First-principles data

r2SCAN+rVV10 + harmonic transition-state theory on rescaled r2SCAN geometries and vibrations predicts that He interstitial migration in MoN (space group No. 62) (in the slowest direction, along [001]) (remark: not checked against measurements; most of the impurity would be trapped at vacancies, so a measured diffusivity would be lower) has a common logarithm of the diffusion constant in m² s⁻¹ at 100 °C of -29.5, a common logarithm of the diffusion constant in m² s⁻¹ at 400 °C of -19.0, a common logarithm of the diffusion constant in m² s⁻¹ at 800 °C of -14.2, an Arrhenius activation energy E_a of diffusion at 400 °C of 1.74 eV and a log₁₀[D₀/(m² s⁻¹)] at 400 °C of -6.0. r2SCAN meta-GGA predicts that a Ga atom (bonded to 4 O; 3.54 Å from the defect) at interstitial H (charge +1; as a hydroxyl; nearest metals Ga at 2.6 Å, In at 2.7 Å, In at 2.7 Å, Ga at 3.0 Å and Zn at 3.4 Å) in non-crystalline InGaZnO4 (remark: such values missed their lab check; a learned potential made the glass; includes a lasting rearrangement of the glass) has a ⁷¹Ga QCC (C_Q) of -9.0 MHz and an EFG tensor asymmetry of 0.81.